ZrTi2Pt2NiGe3 (space group Cm) was studied in DFT-PBEsol, where its hole mass (harmonic mean over directions) equals 0.653 m_e, its shear modulus (Hill average) equals 69.79 GPa, its Young's modulus (Hill average) equals 182.7 GPa, its highest zone-centre vibration of the computed cell equals 296.3 cm⁻¹, its energy of mixing from Ti3Pt2NiGe3 and Zr3Pt2NiGe3 in the Imm2 structure equals 13.73 meV/atom and its Poisson's ratio (Hill average) equals 0.309.
Within HISS, the (0001) Au6AgSn8 surface (space group R-3) (12.5 Å thick) is found to have a work function of 4.3 eV.